ThAsS (P4/nmm), (101) surface plane, 14.3 Å thick layer | DFT (r2SCAN) | electron work function 3.8 eV
GaFe6 (R-3m), (0001) surface plane, 5.7 Å thick layer | HISS (remark: doubtful: the cells may be in different spin or electronic states, so their differences needn't come from the stated change) | electron work function 3.3 eV